BaSn(PO4)2 (P-3) was studied in r²SCAN shifted to the HSE06 gap, where its refractive index n (λ → ∞) equals 1.67, its electronic part of the relative permittivity (εel) equals 2.79, its real refractive index (589 nm) equals 1.69, its birefringence in the long-wavelength limit equals 0.029, its optical birefringence at 589 nm equals 0.032 and its Abbe number equals 67.
Within DFT-r2SCAN, Fe2NiRh (I4/mmm) is found to have an interband contribution to ε2 at 3 eV of 19 and an interband contribution to ε2 at 5 eV of 5.7.